First-principles data

We ran r²SCAN on Ti2Bi2N (space group P-3m1) and found that its magnetization M is 0.00 μB/atom.
We ran r²SCAN on hexagonal AlLuPd (space group P-62m, No. 189) and found that its magnetization M is 0.00 μB/atom.
When trigonal Li6NiSi2 (space group P3m1, No. 156) is calculated with r²SCAN, the magnetization M is 0.00 μB/atom.
We ran r²SCAN on L12 ZrPt3 (space group Pm-3m) and found that its magnetization M is 0.00 μB/atom.
When orthorhombic CrSiZr (space group Pnma, No. 62) is calculated with r²SCAN, the magnetization M is 0.00 μB/atom.
We ran r²SCAN on CsNbB2O6 (space group Pmn21) and found that its magnetization M is 0.00 μB/atom.
When hexagonal BiH2LaNi (space group P63/mmc, No. 194) is calculated with r²SCAN, the magnetization M is 0.00 μB/atom.
When rhombohedral KScTe2 (space group R-3m, No. 166) is calculated with r2SCAN+rVV10, the magnetization M is 0.00 μB/atom.
When tetragonal Ba10Cl3I9Te8 (space group P4, No. 75) is calculated with r2SCAN+rVV10, the magnetization M is 0.00 μB/atom.
When orthorhombic cesium triborate (space group P212121, No. 19) is calculated with r²SCAN, the magnetization M is 0.00 μB/atom.
When tetragonal AgBaBi3 (space group I4mm, No. 107) is calculated with r²SCAN, the magnetization M is 0.00 μB/atom.
When trigonal Mo2S4Tl (space group P-3m1, No. 164) is calculated with r²SCAN, the magnetization M is 0.00 μB/atom.